First-principles data

With optB88-vdW//rev-vdW-DF2, we obtain for Ni(tmeda)Cl2 adsorbed on Ni/Si-terminated NiSi(010) (axes b < a < c) (tmeda: tetramethylethylenediamine) (remark: the same calculation in rev-vdW-DF2 missed its lab check on binding energies; some starts fell apart, so it may be short-lived) a Gibbs adsorption energy within the harmonic approximation at 200 °C and 10 Pa of -1.66 eV, a Gibbs adsorption energy within the harmonic approximation at 300 °C and 10 Pa of -1.38 eV and a Gibbs adsorption energy within the harmonic approximation at 400 °C and 10 Pa of -1.11 eV.
Calculations on WOI adsorbed on the W (110) facet with RPBE//rev-vdW-DF2 (remark: the same calculation in rev-vdW-DF2 missed its lab check on binding energies) yield a Gibbs adsorption energy within the harmonic approximation at 200 °C and 10 Pa of -4.01 eV, a Gibbs adsorption energy within the harmonic approximation at 300 °C and 10 Pa of -3.71 eV and a Gibbs adsorption energy within the harmonic approximation at 400 °C and 10 Pa of -3.40 eV.